Simulation summary

Calculations on the Cu_Ga defect (site 1 of 2) in hexagonal digallium trisulfide (1 in 12) with rVV10 (remark: doubtful: it includes the strain energy of another functional's geometry) yield a substitution energy of 2.0 eV. With PET-OMat-S (machine-learned potential), we obtain for a (100) slab of Pb3SnSe4 (I4/mmm, No. 139) (12.1 Å film) a surface energy of 0.1 J/m2.